First-principles data

Compound; Symmetry; System; Functional; Remark; Result
reaction Ru(tmm)(CO)3* → Ru(CH2C(CH)CH2)(CO)3* + H* on Al-terminated RuAl(100) precovered with 22.3 Ru per nm²; -; 1.61 nm² cell, tmm: trimethylenemethane; harmonic transition-state theory on rev-vdW-DF2; "this method missed its lab check on clean surfaces' barriers; the program warned about an electronic state; the search may have missed a lower arrangement of the layer; may be too fast, as any rise to the separated fragments isn't counted"; log10 of the reaction probability per collision from the gas (300 °C) 0.0
HZO; Pc, #7; Sc(Hf)–N(O), polar orthorhombic phase, Hf and Zr in alternate (001) planes, charge +2, on the O site with 2 Hf at 2.04 to 2.13 Å and 1 Zr at 2.17 Å, atom: N with 2 O at 1.47 Å, 1 Sc at 2.09 Å and 1 Hf at 2.26 Å, part of the defect; HSE06 ΔSCF on r2SCAN geometries; such values missed their lab check; core-level N 1s binding-energy shift (relative to N on O's site at charge -1) 5.82 eV
CH3OH adsorbed on Mo(110) precovered with 7.1 CO per nm²; -; 1.12 nm² cell; optB88-vdW//rev-vdW-DF2; the same calculation in rev-vdW-DF2 missed its lab check on clean surfaces; "adsorption energy (negative if bound) -1.30 eV; change in adsorption energy from the clean surface (positive if weaker) -0.43 eV"
bare Ru(0001); -; "band of the skeletal bend at C bonded to two C and four Ru (mixed with the antisymmetric Ru-C stretch of C bonded to two C and four Ru; antisymmetric Ru-C stretch of CH bonded to two C and two Ru; one mode per cell) at the reacting site after the step RuCp2 → C10H9Ru* + H* (RuCp2 dissociates at a C-H bond of a ring), 1.0 nm² cell"; rev-vdW-DF2; "not checked against measurements; the product may have lower forms"; infrared intensity (per cell, field normal to the surface) 3.0 km/mol
clean m-HfO2(001); -; Cl atom (bonded to 2 Hf of the surface) of reacted SiCl4 (split into Cl3Si (on Hf and O) and Cl (on Hf)), adsorbed at an areal density of 0.95/nm²; r2SCAN ΔSCF on r2SCAN+rVV10 geometries; "not checked against measurements; the surface is metastable, as it has a lower form; includes a rearrangement of the slab; other products may be lower"; "core-level Cl 2p3/2 binding-energy shift (relative to Cl bonded to Si in gaseous SiCl4) -1.99 eV; initial-state part of the Cl 2p3/2 shift (relative to Cl bonded to Si in gaseous SiCl4) -0.42 eV; final-state (screening) part of the Cl 2p3/2 shift (relative to Cl bonded to Si in gaseous SiCl4) -1.57 eV"
uncoated θ-TaN(0001) whose outermost layer is Ta; -; ordered monolayer of the carboxylic acid C7H6O2 (R-COOH → RCOO* + ½ H2, R = phenyl), 3.36 × 10¹⁴ molecules/cm², 1 per cell; rev-vdW-DF2; "this kind of calculation missed its lab check; such changes were mostly too negative; a carboxylate has bent over, and binds through its carbon too"; change in work function on coating -1.94 eV
Au; Fm-3m; B migration by the interstitial mechanism, under 1 bar each of B2H6 and H2, as if the solution stayed dilute and no compound formed; r2SCAN+rVV10 + harmonic transition-state theory on rescaled r2SCAN geometries and vibrations; the same calculation in r2SCAN missed its lab check on diffusivities; "log10 of the permeability in atoms/(m s) (100 °C) -3.9; log10 of the permeability in atoms/(m s) (400 °C) 10.3; log10 of the permeability in atoms/(m s) (800 °C) 17.0"
SiH2Cl2 adsorbed on fluorinated anatase TiO2(001) with 4.7 terminal F per nm²; -; molecular adsorption, coverage 0.78 nm⁻²; rev-vdW-DF2//r2SCAN+rVV10; "not checked against measurements; partly dissociated, with a bond stretched by over 18%; the real surface's reconstruction is left out; at best metastable, as a reacted form is lower in r2SCAN+rVV10"; adsorption energy (negative if bound) -0.57 eV
clean m-ZrO2(-111); -; "C atom (in CH3S; bonded to 3 H and S) of reacted MeSH (split into CH3S (on Zr) and H (on O)), adsorbed at an areal density of 0.75/nm²"; PBEsol ΔSCF on r2SCAN+rVV10 geometries; "its lab check passed, but had no case like this; other products may be lower"; core-level C 1s binding energy (from the vacuum level of the adsorbate-free surface, calibrated to one measured line) 290.04 eV
dimerized Si0.5Ge0.5(100) (2×1) precovered with one H per dimer atom and loaded with an additional 3.3 HCl per nm²; -; recoil ejection of GeHSiCl3 from the surface, outward normal recoil direction for the entire GeHSiCl3 unit, held by 1 Ge-Ge and 1 Ge-Si bonds to the surface, Ge 3.46 Å below the uppermost atom, 1.22 nm² slab at 0 K; PBEsol on r2SCAN geometries; not checked against measurements; frozen-atom removal energy (to take neutral GeHSiCl3 far away with every atom frozen) 4.33 eV
interstitial O in non-crystalline In-Zn oxide of metal ratio In:Zn = 5:1; -; at a site where it relaxes in charge state 0 to a peroxide ion, with O–In bonds of 2.12 and 2.19 Å on one O and 2.18 and 2.42 Å on the other; HISS; "a learned potential made the glass; not checked against measurements, and a related check on crystals missed; one site in one model"; transition level below conduction band (0/-2) 0.70 eV
rock-salt magnesium oxide; -; B(Mg)–B(Mg), charge -1, spin 1/2, about C2v symmetry, nucleus: O with 5 Mg at 1.91 to 2.06 Å, 2.54 Å from the atom with the most spin, mean of 2 alike; r2SCAN on HSE06 geometries; -; "quadrupole coupling eQVzz/h of ¹⁷O 2.21 MHz; net spin on the atom (in its Voronoi cell) 0.084 electrons"
a 3-atom Fe cluster on monolayer 1T-PtSe2; -; lowest form found, unreacted with the surface; DFT-PBEsol; "the same calculation in r2SCAN+rVV10 missed its lab check; rests on an intact structure that is metastable against reacting with the surface"; "binding energy per atom against isolated adatoms (positive if bound) 0.56 eV; energy per atom relative to the bulk metal 2.27 eV; binding energy per atom against free atoms (positive if bound) 3.39 eV"
amorphous oxide of Ga and Zn in the atomic ratio 5:1; -; O atom (neighbours Ga at 1.75 Å (which has 4 O), Ga at 1.79 Å (5 O)), defect-free, melt-quenched sample 4, broadened by 1 eV, energy scale aligned to the experimental peak of ZnO; r2SCAN with a full core hole; "not checked against measurements; a learned potential made the glass"; "peak cross-section of the O K-edge absorption (1st of 4 peaks) 0.70 Mb; peak cross-section of the O K-edge absorption (2nd of 4 peaks) 0.71 Mb; peak cross-section of the O K-edge absorption (3rd of 4 peaks) 0.91 Mb; peak cross-section of the O K-edge absorption (4th of 4 peaks) 0.43 Mb"
am-Ta2O5 with a surface OH concentration of 4.7 per nm²; -; "Al atom (in AlCl; bonded to Cl, and to 3 O of the surface) of the adsorbed product of the step O-H* + O-AlMeCl* → (O)2AlCl* + CH4 (earlier: AlMe2Cl monomer binds at O-H and loses Me as CH4), adsorbed at an areal density of 0.79/nm²"; HSE06 ΔSCF on r2SCAN+rVV10 geometries; "its lab check passed, but had no case like this; one small patch, and a learned potential made the glass; the surface is metastable, as it has a lower form; its calibration, in a metal, may not carry over; the product may have lower forms"; core-level Al 2p3/2 binding energy (from the vacuum level of the adsorbate-free surface, calibrated to one measured line) 79.26 eV
interstitial O in amorphous InGaZnO4 of low density (5.53 g/cm³); -; -; DD-PBE0; "a learned potential made the glass; not checked against measurements; it may sooner change its charge at some sites; a lower hop is often missed"; standard deviation over sites of the lowest single-hop barrier (charge -2, the spare oxide ion moves on) 0.36 eV
gas-phase dissociative electron attachment e⁻ + Ti(OMe)4(SMe2) → Ti(OMe)3(SMe2)⁻ (as loosely held pieces) + OCH3; -; -; r2SCAN-D4//ωB97X-D3(BJ); not checked against measurements; thermochemical threshold energy at 0 K 4.10 eV
interstitial H in a non-crystalline In-Si-Zn mixed oxide (In:Si:Zn = 3:1:2 by moles of metal); -; 145-atom model no. 6, EF = E_CBM, chemical potential from ½H2; HISS; "a learned potential made the glass; the activation energy is too high, to judge by measurements on In-Ga-Zn oxides"; lowest formation energy plus long-range migration barrier (charge +1) 0.66 eV
amorphous In-Zn oxide (In:Zn = 1:1); -; "Zn atom (bonded to 4 O; 2.74 Å from the defect) at interstitial H (charge -1; as a hydroxyl; nearest metals Zn at 2.3 Å, In at 2.5 Å, Zn at 2.5 Å, Zn at 2.7 Å and In at 3.0 Å)"; LAK on r2SCAN geometries; "such values missed their lab check; a learned potential made the glass; it may ionize in a larger cell; metals trap two of the electrons, and in HSE06 such forms are almost never as stable as charge +1; includes a lasting rearrangement of the glass"; quadrupole coupling C_Q of ⁶⁷Zn 29.2 MHz
an O vacancy holding one H in amorphous In-Al-Zn oxide (In:Al:Zn = 3:1:2); -; mean over sites, Fermi level at the conduction band minimum, against ½O2 and ½H2; DFT-r2SCAN; "a learned potential made the glass; not checked against measurements"; formation energy (charge +1) 3.20 eV
Ge(100)-(2×1) with the dangling bond of every dimer atom saturated by one H; -; adsorbed product of the step Ge-H* + BCl3 → Ge-Cl* + BHCl2, adsorbed at an areal density of 0.78/nm²; r2SCAN on r2SCAN+rVV10 geometries; the product may have lower forms; shift of the vacuum level by the adsorbate (relative to the adsorbate-free surface) 0.31 eV
amorphous oxide of In and Zn in the atomic ratio 2:1; -; O atom (neighbours Zn at 2.08 Å (which has 5 O), In at 2.15 Å (6 O), In at 2.20 Å (5 O), In at 2.40 Å (5 O), In at 2.42 Å (6 O)), defect-free, melt-quenched sample 5, broadened by 1 eV, energy scale aligned to the experimental peak of ZnO; LAK with a full core hole on r2SCAN geometries; "not checked against measurements; a learned potential made the glass"; "peak cross-section of the O K-edge absorption (1st of 4 peaks) 0.81 Mb; peak cross-section of the O K-edge absorption (2nd of 4 peaks) 0.90 Mb; peak cross-section of the O K-edge absorption (3rd of 4 peaks) 0.77 Mb; peak cross-section of the O K-edge absorption (4th of 4 peaks) 0.30 Mb"
α-cristobalite SiO2(101) with 4.9 × 10¹⁴ NH2 cm⁻²; -; "etch step (*O)2SiF2 + HCl(g) → (*O)SiClF2 + *OH (HCl breaking the Si-O back bond; once the site has reacted with 1 HF), 1.63 nm² surface cell"; HSE06-D3(BJ)//r2SCAN+rVV10 with a ωB97M-V cluster correction; "r2SCAN+rVV10 missed its lab check on barriers; the surface is metastable, as it has a lower form"; "transition-state energy (relative to the separated reactants) 1.07 eV; reverse barrier (from an intermediate) 0.73 eV"
Si(110), with one H on each top Si atom; -; "O atom (in HO4Ru; bonded to Ru, and to Si of the surface; O-Ru 1.99 Å, O-surface Si 1.63 Å) of reacted RuO4 (split into HO3Ru (with H from the slab, on Si) and O (on Si)), coverage 0.80 per nm²"; r2SCAN on r2SCAN+rVV10 geometries; other products may be lower; "Bader charge of O (ground state) -1.28 e; Bader charge of O (with the core hole, counting its charge) -0.80 e; adsorbate's gain of Bader electrons with the core hole (which overstates the charge transfer) 0.63"
wurtzite GaN containing 16.7 at.% antimony relative to total cations; -; zero stress, single Ga40Sb8N48 SQS, homogeneous polarization switching via the nonpolar h-BN-like phase; r2SCAN+rVV10; "not checked against measurements; an electronic state is unsure; a structure has almost no gap, so the k-mesh may be too coarse"; energy of the reversed state relative to the start, with the dopants left in place 10.2 meV per formula unit
tetragonal strontium titanate; I4/mcm, #140; H(i)–Al(Ti), charge +1, spin 1/2, about C1 symmetry, nucleus: O with 2 Ti at 1.93 to 2.00 Å and 2 Sr at 2.65 to 2.66 Å, 2.8 Å from the atom with the most spin; DFT-HSE06; some of the distortion may be the host's own; net p spin on the atom (in its PAW sphere) 0.031 electrons
Ir(111)-(2×2) with 0.25 ML of O in fcc sites; -; "surface Ir atom (bonded to 9 Ir, and to I of the adsorbate; 1.2 Å below the adsorbate-free surface's top heavy atom; one of 5 alike) beside reacted TiI4 (split into I3Ti (on Ir and O) and I (on Ir)), adsorbed at an areal density of 0.98/nm²"; r2SCAN+rVV10; other products may be lower; "shortest bond length Ir-Ir 2.69 Å; longest bond length Ir-Ir 2.77 Å; bond length Ir-I (to the adsorbate) 2.67 Å"
titanium disilicide; Cmcm, #63; Nb(Ti) defect, chemical-potential range limited by precipitation of the pure elements or by vacancies forming spontaneously, without other compounds as competing phases; optB86b-vdW on r2SCAN geometries; not checked against measurements; "solution energy (Ti-rich, Nb from bulk Nb) 0.44 eV; solution energy (Si-rich, Nb from bulk Nb) -1.25 eV"
diffusion of the pair of substitutional Ti and a vacancy on Al sites along the Σ5 (310)[001] symmetric tilt grain boundary in CsCl-type IrAl; -; -; DFT-r2SCAN; not checked against measurements; "migration barrier (along [001]) 2.30 eV; migration barrier (along [1-30]) 4.57 eV; migration barrier in the easiest direction minus the bulk's -1.38 eV; migration barrier in the easiest direction minus the bulk's, plus the segregation energy -1.71 eV"
h-boron nitride; -; Si(B)–Mg(B), at the measured lattice, charge +1, spin 1/2, about C1 symmetry, nucleus: Si with 4 N at 1.63 to 1.99 Å, part of the defect, 4.05 Å from the atom with the most spin; r2SCAN on HSE06 geometries; -; net spin on the atom (in its Voronoi cell) 0.010 electrons
TS3 for V–O cleavage by HCl in the V2O5 cluster model VO(OH)2-OVO(OH)2 in aqueous solution; -; "3 further explicit waters, etchant at 1 mol/L, its parts already together, a path on which the metal first binds the new group; at this point: V-O breaks"; B3LYP-D4/C-PCM; -; "V-O distance (bond to the leaving group) 2.685 Å; magnitude of the imaginary frequency 47 cm-1"
(110) CuCl; -; reaction Cu(SMe2)* + SMe2(g) → Cu(SMe2)2* at a top Cu atom (originally bonded to 3 Cl), 1.60 nm² surface cell; RPBE//r2SCAN+rVV10; "not checked against measurements; the whole slab distorted, so it may not be the real surface"; reaction energy of the ligand's uptake 0.01 eV